Simulation summary

[PET-MAD-S 1.6 (machine-learned potential)] rhombohedral Ag8In3Sn in R3m: formation energy from the elements = 0.06 eV per atom